Calculated properties

- rhombohedral NaMoSO (R3m, No. 160): r²SCAN+D3(BJ)-ATM E_form -1.29 eV atom⁻¹